Computed values

Formula  Space group  Case  Functional  Remark  E_surf [J/m2]
intermetallic Pd₂Pt₃Ga  P6₃/mcm, #193  (112̄1) surface  DFT-r2SCAN  -  1.7
cesium platinum gallium phosphide (CsPt₅GaP₂)  P4/mmm, #123  (001) surface, a different cut  r2SCAN+rVV10  -  0.8
tantalum rhenium oxide (TaReO₆)  R3, #146  (0001) surface  r2SCAN+rVV10  may be polar  1.3
inverse perovskite Ba3PbO  Pm-3m  (100) surface  r2SCAN+rVV10  -  0.7
intermetallic Ca₃Ir  Pm3̄m, #221  (310) surface, a different cut  DFT-PBE  perhaps lowered by a distortion  0.4
GeMgTe₂  P3̄m1, #164  (101̄0) surface  r2SCAN+rVV10  -  0.4
strontium ruthenium silicide (SrRu₂Si₂)  I4/mmm, #139  (001) surface, a different cut  DFT-r2SCAN  -  1.2
holmium iridium silicide (HoIrSi₃)  I4mm, #107  (100) surface  DFT-r2SCAN  -  1.3
Mg2TiO3  P63/mmc  (10-10) surface  DFT-r2SCAN  -  1.6
GeOYb₃  Pnma, #62  (011) surface  r2SCAN+rVV10  -  1.3
Ac2PtGe  Amm2  (111) surface  DFT-r2SCAN  -  0.8
iridium monosilicide (IrSi)  P6₃/mmc, #194  (101̄1) surface  DFT-PBE  perhaps lowered by a distortion  1.5
spinel MgRh2O4  Fd-3m  (311) surface  r2SCAN+rVV10  may be polar  2.2
Pb2MgWO6  Fm-3m  (110) surface  DFT-r2SCAN  -  0.8
O₅PbSi₂  Pmn2₁, #31  (010) surface  r2SCAN+rVV10  -  0.3
marcasite ruthenium diphosphide  -  (101) surface  DFT-r2SCAN  -  1.6
uranium trisilicide (USi₃)  Pm3̄m, #221  (211) surface  DFT-r2SCAN  -  1.8
intermetallic BaPd₂  P6/mmm, #191  (101̄2) surface  DFT-PBE  -  0.8
zinc-blende ZnPo  -  (110) surface  r2SCAN+rVV10  -  0.4
intermetallic BaSrPdBi  F4̄3m, #216  (111) surface  r2SCAN+rVV10  -  0.5
IrLaSiSnZn  P4/nmm, #129  (001) surface  DFT-r2SCAN  -  1.2
silver barium nitride (AgBaN)  I4/mmm, #139  (110) surface  r2SCAN+rVV10  -  0.8
LaThAu2  Amm2  (111) surface  DFT-r2SCAN  -  0.9
intermetallic MgPdPt  Cmmm, #65  (100) surface  DFT-r2SCAN  -  1.5
Ba2NiSi3  P-62m  (21-31) surface, no spin  DFT-r2SCAN  -  0.8
magnesium copper antimonide (Mg₅Cu₃Sb₅)  Imm2, #44  (130) surface  DFT-r2SCAN  -  0.8
TaAs  I41md  (103) surface  DFT-r2SCAN  -  1.9
Hg2Cd3Cl10  R-3m  (0001) surface  r2SCAN+rVV10  -  0.1
Ir6Sn5B2  P-62m  (11-21) surface  DFT-r2SCAN  -  1.5
lithium barium antimonide (LiBaSb)  P6₃/mmc, #194  (0001) surface  r2SCAN+rVV10  -  0.8
barium cerium arsenide (BaCeAs₂)  R3̄m, #166  (101̄7) surface  r2SCAN+rVV10  -  0.8
Ge₂PtRbSb  I4mm, #107  (103) surface  r2SCAN+rVV10  -  0.6